Formula	Case	Theory	Remark	ZPE-uncorrected reaction energy (electronic energies only) [eV]	Reaction free energy ΔG(T = 200 °C, p_i = 1 bar for each gas) [eV]	Reaction free energy ΔG(T = 300 °C, p_i = 1 bar for each gas) [eV]	Reaction free energy ΔG(T = 400 °C, p_i = 1 bar for each gas) [eV]
reaction 3 Ir(acac)(CO)2(g) + 5/2 Si2H6(g) → Ir3Si5(s) + 3 CH3C(O)CHCCH2(g) + 3/2 CO2(g) + 9/2 CO(g) + 15/2 H2(g) + 3/2 H2O(g)	acac: acetylacetonate	r2SCAN+rVV10//rev-vdW-DF2	this method missed its lab check, putting depositions too far uphill	2.17	-6.54	-8.16	-9.79
the reaction TaF5(g) + 4/3 (CH3)2NNH2(g) → TaN(s) + 5/3 HCN(g) + CH4(g) + 5 HF(g)	-	optB88-vdW//rev-vdW-DF2	this method missed its lab check, putting depositions too far uphill	4.49	0.60	-0.12	-0.85
reaction MoH2Cp2(g) + Si2H6(g) → MoSi2(s) + CpH(g) + 5/2 C2H2(g) + 7/2 H2(g)	-	r2SCAN+rVV10//rev-vdW-DF2	this method missed its lab check, putting depositions too far uphill	3.90	0.33	-0.35	-1.03
reaction Rh(acac)(cod)(g) + 3/4 CH3CH2OH(g) → Rh(s) + 7/4 CH2CO(g) + 5 C2H4(g) + CO(g)	acac: acetylacetonate, cod: 1,5-cyclooctadiene	RPBE//rev-vdW-DF2	this method missed its lab check, putting depositions too far uphill	4.65	-0.99	-2.03	-3.06
the reaction Co(Me-amd)2(g) + SiH3CH3(g) → CoSi(s) + HMe-amd(g) + CH3NCNCH3(g) + C2H4(g) + 2 H2(g)	HMe-amd: N,N'-dimethylacetamidine, Me-amd: N,N'-dimethylacetamidinate	RPBE//rev-vdW-DF2	this method missed its lab check, putting depositions too far uphill	-0.22	-2.19	-2.56	-2.93
the reaction Mo(PhMe)2(g) + 10 CH3OH(g) → Mo(s) + 10 CO(g) + 14 CH4(g)	-	r2SCAN+rVV10//rev-vdW-DF2	this method missed its lab check, putting depositions too far uphill	0.83	-9.33	-11.14	-12.94
reaction 2 Co(CO)4(g) + 1/2 Si2Cl6(g) + 3/2 H2(g) → Co2Si(s) + 8 CO(g) + 3 HCl(g)	-	rev-vdW-DF2	this method missed its lab check, putting depositions too far uphill	5.56	0.69	-0.24	-1.16
reaction Ta(N(CH3)2)5(g) + 49/2 SiH2Cl2(g) → TaSi2(s) + 4 SiHCl3(g) + 37/2 SiCl2(g) + 10 H2(g) + 10 CH4(g) + 5 NH3(g)	-	r2SCAN+rVV10//rev-vdW-DF2	this method missed its lab check, putting depositions too far uphill	20.75	5.74	2.65	-0.42
reaction CoCp2(g) + 5 H2(g) → Co(s) + 2 CH3CHCH2(g) + 2 C2H4(g)	-	r2SCAN+rVV10//rev-vdW-DF2	this method missed its lab check, putting depositions too far uphill	-2.25	-0.91	-0.80	-0.67
reaction Ir(acac)(CO)2(g) + 3 (CH3)2NNH2(g) → Ir(s) + 3 CH3NCH2(g) + 3 HCN(g) + 4 CO(g) + 13/2 H2(g)	acac: acetylacetonate	rev-vdW-DF2	this method missed its lab check, putting depositions too far uphill	10.05	-0.58	-2.37	-4.17
the reaction Co(acac)2(g) + AlI3(g) → CoAl(s) + 2 CH3CHCH2(g) + 11/3 CO(g) + 3/2 I2(g) + 1/3 CH4(g) + 1/3 H2O(g)	acac: acetylacetonate	r2SCAN+rVV10//rev-vdW-DF2	this method missed its lab check, putting depositions too far uphill	7.13	2.36	1.45	0.56
reaction Ru(cod)(CO)3(g) + 2 CH3CH2OH(g) → Ru(s) + 2 CH3CHO(g) + 4 C2H4(g) + 3 CO(g)	cod: 1,5-cyclooctadiene	r2SCAN+rVV10//rev-vdW-DF2	this method missed its lab check, putting depositions too far uphill	6.08	0.72	-0.27	-1.24
the reaction Nb(N(CH3)2)5(g) + 15/2 SiH2I2(g) → NbSi2(s) + 2 SiI4(g) + 7/2 SiI2(g) + 5 HCN(g) + 10 H2(g) + 5 CH4(g)	-	rev-vdW-DF2	this method missed its lab check, putting depositions too far uphill	9.43	-3.08	-5.34	-7.61
reaction Ti(CH3CH(CH3)O)4(g) + 5 Al(CH3)3(g) → TiAl(s) + 4 Al(CH3CH(CH3)O)(CH3)2(g) + 7/3 CH3CCH(g) + 35/6 H2(g)	-	r2SCAN+rVV10//rev-vdW-DF2	this method missed its lab check, putting depositions too far uphill	7.40	3.12	2.42	1.72
reaction 2 RhAl(s) + [RhCl3]2(g) → 4 Rh(s) + [AlCl3]2(g)	-	optB88-vdW//rev-vdW-DF2	this method missed its lab check, putting depositions too far uphill	-6.55	-6.38	-6.35	-6.32
reaction 2 RhAl(s) + [RhCl3]2(g) → 2 AlCl3(s) + 4 Rh(s)	-	rev-vdW-DF2	this method missed its lab check, putting depositions too far uphill	-7.65	-6.23	-5.95	-5.68
the reaction Pt(MeCp)(CH3)3(g) + SiH4(g) → PtSi(s) + cyclo[C(CH2)CHCHCHCH](g) + 3/2 C2H4(g) + 4 H2(g)	-	optB88-vdW//rev-vdW-DF2	this method missed its lab check, putting depositions too far uphill	0.14	-3.01	-3.56	-4.11
the reaction 2 Al3Ti(s) + Al(CH3)2Cl(g) → 1/3 AlCl3(s) + 2 TiC(s) + 20/3 Al(s) + 3 H2(g)	-	r2SCAN+rVV10//rev-vdW-DF2	this method missed its lab check, putting depositions too far uphill	0.02	-1.27	-1.43	-1.59
reaction 23 TiAl(s) + AlH3(N(CH3)3)(g) → 12 TiAl2(s) + Ti2N(s) + 6 TiH2(s) + 3 TiC(s)	-	RPBE//rev-vdW-DF2	this method missed its lab check, putting depositions too far uphill	-11.06	-9.85	-9.45	-9.08
the reaction Ti(N(CH3)2)4(g) + 3 Al(CH3)3(g) + 5/2 H2(g) → Al3Ti(s) + 4 CH3NCH2(g) + 9 CH4(g)	-	optB88-vdW//rev-vdW-DF2	this method missed its lab check, putting depositions too far uphill	-0.35	-3.59	-4.28	-4.95
reaction Ru(EtCp)2(g) + 1/3 Si3H8(g) → RuSi(s) + 2 cyclo[C(CHCH3)CHCHCHCH](g) + 7/3 H2(g)	-	rev-vdW-DF2	this method missed its lab check, putting depositions too far uphill	0.99	-1.43	-1.86	-2.29
reaction Ru(CH3)Cp(CO)2(g) → Ru(s) + 5 C(s) + CO2(g) + 2 CH4(g)	-	rev-vdW-DF2	this method missed its lab check, putting depositions too far uphill	-3.64	-4.60	-4.79	-4.96
reaction IrH(PF3)4(g) + Al(CH3)3(g) → IrAl(s) + 4 PF3(g) + C2H6(g) + CH4(g)	-	rev-vdW-DF2	this method missed its lab check, putting depositions too far uphill	-1.15	-3.80	-4.33	-4.84
the reaction 6 Al(CH3CH(CH2)CH3)3(g) + Ti(N(CH3)2)2Cl2(g) → TiAl2(s) + 2 Al(CH3CH(CH2)CH3)2(N(CH3)2)(g) + 2 Al(CH3CH(CH2)CH3)2Cl(g) + 5 CH3CH(CH3)CH3(g) + 5 CH3C(CH2)CH3(g)	-	rev-vdW-DF2	this method missed its lab check, putting depositions too far uphill	-0.77	-5.97	-7.00	-8.00
reaction WCl5(g) → W(s) + 5/2 Cl2(g)	-	r2SCAN+rVV10//rev-vdW-DF2	this method missed its lab check, putting depositions too far uphill	5.56	4.68	4.51	4.34
the reaction Al3Sc(s) + AlH3(N(CH3)3)(g) → Al4C3(s) + ScN(s) + 6 H2(g)	-	RPBE//rev-vdW-DF2	this method missed its lab check, putting depositions too far uphill	-0.95	-4.55	-5.07	-5.62
the reaction 2 NiCp2(g) + Si2H6(g) → Ni2Si(s) + cyclo[CH(SiH3)CHCHCHCH](g) + 3 CpH(g)	-	optB88-vdW//rev-vdW-DF2	this method missed its lab check, putting depositions too far uphill	-3.57	-4.05	-4.18	-4.30
the reaction 5 PtSi(s) + Pt(PF3)4(g) → 2 Pt2Si(s) + 2 PtP2(s) + 3 SiF4(g)	-	optB88-vdW//rev-vdW-DF2	this method missed its lab check, putting depositions too far uphill	-10.70	-11.71	-11.89	-12.07
reaction Co(Me-amd)2(g) + 4 SiH3Cl(g) → CoSi2(s) + HMe-amd(g) + CH3NCNCH3(g) + 2 SiCl2(g) + 1/2 C2H4(g) + 6 H2(g)	HMe-amd: N,N'-dimethylacetamidine, Me-amd: N,N'-dimethylacetamidinate	rev-vdW-DF2	this method missed its lab check, putting depositions too far uphill	1.23	-2.29	-2.95	-3.62
deposition of TiSi2(s) from TiF4(g) and 8 SiHCl3(g), releasing 4 SiCl4(g), 2 SiF2(g) and 8 HCl(g)	-	RPBE//rev-vdW-DF2	this method missed its lab check, putting depositions too far uphill	8.47	5.35	4.74	4.14
the reaction Sc(Me-amd)Cp2(g) + 4 Al(CH3)3(g) → Al3Sc(s) + AlCp(g) + CpH(g) + CH3NCCH2(g) + 6 C2H4(g) + HCN(g) + 7 H2(g)	Me-amd: N,N'-dimethylacetamidinate	rev-vdW-DF2	this method missed its lab check, putting depositions too far uphill	12.77	4.78	3.41	2.05
reaction 2 RuAl(s) + Al(CH3)3(g) → Ru2Al3(s) + 3/4 C(s) + 9/4 CH4(g)	-	optB88-vdW//rev-vdW-DF2	this method missed its lab check, putting depositions too far uphill	-1.95	-2.24	-2.30	-2.36